Within DFT (r2SCAN), Lu₂ZrSeS₄ (Cm, monoclinic) is found to have a density of 5.40 g/cm³, an E_compound − E_competing phases of 24 meV per atom and a cohesion energy of 5.65 eV atom⁻¹.

YMoF6 (Fm-3m) was studied in r²SCAN+U, where its density equals 3.28 g/cm³ and its E_compound − E_competing phases equals 54 meV per atom.